Calculated properties

According to r2SCAN+U, SrAmHfTiO6 (F-43m) has an Am-projected spin moment magnitude from a calculation with spin-orbit coupling of 6.23 Bohr magnetons, a Ti-projected spin moment magnitude from a calculation with spin-orbit coupling of 0.16 Bohr magnetons and a net spin moment μ_S from a spin-orbit calculation of 6.85 μB per formula unit.